DFT results

| Compound | Space group | Case | Functional | Remark | Result |
|---|---|---|---|---|---|
| CaZnSi | P63/mmc | neutral Zn-on-Ca antisite, 24-atom cell | DFT-PBEsol | - | density of states N(E) averaged over approximately E_F ± 0.4 eV 0.243 states/eV per atom |
| monoclinic Ag2 Ir13 Ta12 | Cm | close dopant pair | DFT-HSE06 | doubtful: it includes the strain energy of another functional's geometry | pair binding energy (negative = bound) -0.244 eV |